compound, symmetry, functional, calculated min. direct gap [eV]
K5CuSbAs, R3m, ωB97X, 5.318